First-principles data

* K2NaIrH6 (Fm-3m), (110) surface, 8.5 Å film: LDA electron affinity χ 2.72 eV
* scheelite-type ScVO4 (I41/a), (001) surface, 7.9 Å film: r2SCAN electron affinity χ 5.38 eV
* TlGeSbBr6 (P312), (11-20) facet, 3.6 Å film: N12 electron affinity χ 4.01 eV
* ordered Sr0.2Ca0.8O (C2/m), (010) facet, 3.4 Å film: r2SCAN+D3(BJ)-ATM electron affinity χ 1.09 eV
* B2NP (P-4m2), (100) facet, 10.1 Å film: r2SCAN electron affinity χ 4.85 eV
* LaI3 (Cmcm), sheet, 1 layer: r2SCAN+D3(BJ) electron affinity χ 3.76 eV
* monoclinic NbAlO4, (001) facet, 12.3 Å film: r2SCAN electron affinity χ 3.44 eV
* ordered Mg0.5Cd0.5Te (R3m), (11-20) facet, 4.6 Å film: LDA electron affinity χ 3.30 eV